DFT results

SiO2 on Si(110), Si dangling bond (backed by three Si, a centre of the Pb family) near the interface, 0.8 Å into the Si from interface 2; HSE06 (remark: one site in one model; one charge is only metastable; this method failed its lab check); 0/-1 CTL with respect to the VBM of Si: 1.14 eV